[vdW-DF-cx] CuNiPd (space group I4mm, tetragonal), (110) slab, 3.7 Å slab: net magnetization = 0.3 μ_B/atom
[DFT (r2SCAN)] Au4CsRbAsP (space group F222, orthorhombic): energy at which optical absorption first reaches 10 per micrometre = 1.628 eV, reflectivity at 589 nm = 42.86 %, index of refraction n for 589 nm light = 3.316, index of refraction n for 193 nm light = 1.523, optical constant k at λ = 193 nm = 1.116
[optB86b-vdW] In8P6AsSb (space group Amm2), neutral Sb-on-In antisite (next to 1 As, 2 P and 1 Sb), 32-atom cell, from the pure elements (remark: doubtful: it includes the strain energy of another functional's geometry): defect formation enthalpy ΔHf = 1.8 eV
[mBEEF] AlFr2Sb2 (space group C2/c, monoclinic), Pb-for-Al substitution, 1 of 6 replaced (remark: doubtful: it includes the strain energy of another functional's geometry): energy of substitution = 0.2 eV
[hybrid DFT (HSE06)] Sn2Au5Sb2 (space group C2/m, monoclinic), (010) slab, 6.7 Å slab (remark: doubtful: it includes the strain energy of another functional's geometry): specific surface energy = 0.4 J m-2
[DFT (r2SCAN)] Zr3TiMo2N6 (space group C2/m), (100) surface, 15.5 Å film: specific surface energy = 2.0 J m-2
[TASK] Sn2S3Se (space group C2/m, monoclinic): computed minimum direct band gap = 1.898 eV
[DFT (r2SCAN)] BiAuCa (space group Cmc21, orthorhombic), Cd-for-Au substitution, 1 of 8 replaced: mean density of states in a window of roughly ±0.4 eV centred on EF = 0.306 states/eV per atom
[hybrid DFT (HSE06)] Cu2CaO3 (space group Pmmn, orthorhombic): mean density of states in a window of roughly ±0.4 eV centred on EF = 0.214 states/eV per atom
[PET-OMat-S (machine-learned potential)] Cu4AlTa (space group F-43m, cubic): Voigt–Reuss–Hill shear modulus = 39.13 GPa, Young's modulus E in the Hill approximation = 108.5 GPa, c11 = 183.4 GPa, c12 = 146.0 GPa, c44 = 63.89 GPa, maximum phonon frequency at Γ (simulation cell) = 364.9 cm^-1
[hybrid DFT (HSE06)] Al4NP3 (space group Amm2): computed largest energy gap near the Fermi level = 0.439 eV, computed electronic gap between occupied and empty levels = 0.439 eV
[hybrid DFT (HSE06)] Ni3Pt2 (space group I4/mmm, tetragonal), (101) slab, 7.9 Å slab: net magnetization = 0.8 μ_B/atom
[DFT (r2SCAN)] NbWTi4Si2C8 (space group Pm): atomic volume = 12 Å^3/atom
[DFT (PBEsol)] ZrNi2Ge3 (space group I4/mmm), (101) surface, 7.7 Å film: vacuum work function = 4.8 eV
[SevenNet-l3i5 (machine-learned potential)] OsRb2F6 (space group Fm-3m, cubic): bulk modulus = 14 GPa
[SG4] BiHgAs (space group R3m, rhombohedral), (11-20) slab, 4.0 Å slab (remark: doubtful): mean density of states in a window of roughly ±0.2 eV centred on EF = 0.519 states/eV per atom
[TM] MoW5Ta2 (space group Pbam, orthorhombic), neutral vacant Ta site, 32-atom supercell: mean density of states in a window of roughly ±0.4 eV centred on EF = 0.565 states/eV per atom
[DFT (r2SCAN)] aluminum diboride (space group P6/mmm, hexagonal), Sn-for-Al substitution, 1 of 8 replaced: energy of substitution = 3.9 eV
[DFT (r2SCAN)] Mg4Ba4SiGe3 (space group Pm, monoclinic) (remark: doubtful: the gap is so narrow that the bands may be inverted): harmonic average of the effective mass of holes over crystal directions = 0.217 m_e
[DFT (r2SCAN)] FeTa (space group Pm-3m, cubic), (110) slab, 8.6 Å slab: net magnetization = 0.4 μ_B/atom
[DFT (PBEsol)] MoV2Si (space group Ama2, orthorhombic), (110) slab, 7.7 Å slab: vacuum work function = 4.2 eV
[DFT (r2SCAN)] Ag2C2N2TeS (space group Pmn21, orthorhombic): CBM effective mass = 0.64 m_e
[DFT (r2SCAN)] LuLaCs2S4 (space group P-3m1, trigonal): unit-cell edge length a = 4.164 Å, c-axis lattice parameter = 16.13 Å
[hybrid DFT (HSE06)] SiGe (space group P63mc), V substituting for Si (site 1 of 3), 1 in 18 (remark: doubtful: the moment doesn't fit the electron count, so bands are partly filled on this k-mesh): computed largest energy gap near the Fermi level = 0.616 eV, computed electronic gap between occupied and empty levels = 0.000 eV, net spin magnetisation per cell = 2 μ_B, largest local spin magnetic moment μ_spin = 2.149 μ_B; vs measured: Si0.5Ge0.5 (alloy, amorphous): optical gap = 1.45 eV (film, hydrogenated a-Si,Ge:H, about 50 at.% Ge, glow discharge, Tauc plot)
[vdW-DF] rock-salt SrS (space group Fm-3m), (110) surface, 8.4 Å film: conduction band minimum below the vacuum level = 1.6 eV
[LAK] ilmenite-type MgGeO3 (space group R-3), Pt substituting for Mg, 1 in 8: net spin magnetisation per cell = 2 μ_B, largest local spin magnetic moment μ_spin = 1.420 μ_B, median optical transition energy = 11.63 eV
[DFT (LDA)] Sr4PtAg (space group P4/mmm), Cd substituting for Ag, 1 in 4 (remark: doubtful: it includes the strain energy of another functional's geometry): energy of substitution = 0.1 eV
[vdW-DF-cx] PtSn3S7Se (space group Cm, monoclinic), Sb-for-S substitution (site 4 of 5), 1 of 14 replaced (remark: doubtful: it includes the strain energy of another functional's geometry): energy of substitution = 1.7 eV
[r²SCAN+rVV10] BiPd2 (space group P-62m, hexagonal), Ag-for-Pd substitution (13-fold site), 1 of 18 replaced: mean density of states in a window of roughly ±0.4 eV centred on EF = 0.477 states/eV per atom
[hybrid DFT (HSE06)] MoTa2Ti6 (space group P-3, trigonal), neutral vacant Ta site, 27-atom supercell, referenced to the pure elements (remark: doubtful: it includes the strain energy of another functional's geometry): defect formation enthalpy ΔHf = 1.9 eV
[hybrid DFT (HSE06)] ZnAg2SiO4 (space group Pc, monoclinic), Na-for-Ag substitution (site 2 of 2), 1 of 8 replaced: unit-cell edge length a = 5.438 Å, length of lattice vector b = 5.540 Å, c-axis lattice parameter = 8.806 Å, doped-site bond distance d_avg, averaged over the 4 nearest neighbours = 2.358 Å, relative change in volume per atom = -0.406 %
[r²SCAN+D3(BJ)-ATM] In3Au3Ba (space group Pmmn, orthorhombic): atomic volume = 24 Å^3/atom